{"formula": "vapor-phase ligand metathesis of WCl₅ with Si₂H₆ giving WHCl₄ and SiH₃SiH₂Cl", "xc": "PBE0-D3(BJ)//ωB97X-D3(BJ)", "remark": "not checked against measurements; strong spin-orbit coupling is left out", "enthalpy of reaction at 298 K [kJ mol⁻¹]": -0.2}
{"formula": "bare Ru(0001) slab", "case": "tetrakis(tert-butoxo)hafnium adsorbed on a full inhibitor layer of acetic acid (bound by AcOH → C2H3O2* + ½ H2; 7.6 per nm²), 1.57 nm² periodic slab model", "xc": "r2SCAN+rVV10", "remark": "not checked against measurements", "molecular E_ads, negative for exothermic adsorption [eV]": -0.75}
{"formula": "OH-terminated SiO₂(101) (α-cristobalite, single silanols, 4.9 OH nm⁻²)", "case": "etch step (*O)2Si(OH)2 + H2O(g) → (*O)Si(OH)3 + *OH (H2O breaking the Si-O back bond, with a neighbouring group of the surface as the proton's relay; once the site has reacted with 1 H2O), lateral cell size: 1.63 nm²", "xc": "HSE06-D3(BJ)//r2SCAN+rVV10", "remark": "the product has a lower form", "theoretical thin-slab energy gap with the products still on the surface, taking surface states into account [eV]": 7.54}
{"formula": "one In atom on free-standing monolayer 1H-MoSe2 with two Se vacancies, one in each face and as close as they can be", "xc": "rev-vdW-DF2 on r2SCAN+rVV10 geometries", "remark": "not checked against measurements; the top is a crossing of two electronic states", "permeation barrier across the sheet, referenced to the landing site [eV]": 2.69}
{"formula": "one chlorine atom incorporated substitutionally on the titanium sublattice 4.5 Å beneath the C49-TiSi₂(021) surface terminated by silicon", "case": "axes a < c < b, Cl relaxes off the site", "xc": "rev-vdW-DF2", "remark": "this method missed its lab check on pure metals; the real surface would probably be partly covered by its own adatoms; a host atom moved far off its site", "substitution energy ΔE_sub (Cl source: HCl gas minus 0.5 H₂, Ti sink: solid Ti) [eV]": 5.25}
{"formula": "gas-phase release of a singly charged fluorine cation from TaF₃Cl⁺ to form TaF₂Cl", "xc": "ωB97M-V//ωB97X-D3(BJ)", "remark": "not checked against measurements", "dissociation energy at 0 K [eV]": 15.60}
{"formula": "interstitial oxygen in amorphous indium gallium zinc oxide (In:Ga:Zn = 1:4:1)", "case": "peroxide when q = 0, with d(O–In) = 2.19, 2.19 Å for one O, d(O–Ga) = 1.87 Å and d(O–In) = 2.27 Å for the other", "xc": "r2SCAN meta-GGA", "remark": "a learned potential made the glass; not checked against measurements, and a related check on crystals missed; a single hole may be bound too weakly; one site in one model; includes a lasting rearrangement of the glass; a lower form of another sort isn't counted", "(−/0) thermodynamic transition level below the conduction band edge [eV]": 0.95, "(2−/−) thermodynamic transition level below the conduction band edge [eV]": 1.50, "(−/0) thermodynamic transition level above the valence band edge [eV]": 0.73, "(2−/−) thermodynamic transition level above the valence band edge [eV]": 0.18}
{"formula": "amorphous Si₄₀O₇₀ cell representing SiOₓ at x = 1.75", "case": "reaction Si-O + HF → Si-F + H-O of one molecule with one Si-O bond, lowest located in a site search for this bond type", "xc": "PBE0-D3(BJ) on r2SCAN+rVV10 geometries", "remark": "the same calculation in r2SCAN+rVV10 missed its lab check on reaction energies; the glass is a bond-switching model", "reaction energy ΔE referenced to the isolated molecule and the bare glass, negative if favorable [eV]": -0.88}